DFT results

| Formula | System | Functional | Remark | ¹⁷O QCC (C_Q) [MHz] |
|---|---|---|---|---|
| a-InGaZnO4 (cooling rate 3 K/ps) | O atom (bonded to 2 Ga and 1 Zn; to 1 In, 2 Ga and 1 Zn without the defect; 2.52 Å from the defect) at an O vacancy (charge 0; the missing O was bonded to 3 Ga; nearest metals Ga at 1.7 Å, Ga at 1.9 Å, Ga at 2.4 Å, Ga at 2.8 Å and Zn at 3.3 Å) | LAK on r²SCAN geometries | such values missed their lab check; a learned potential made the glass | 4.10 |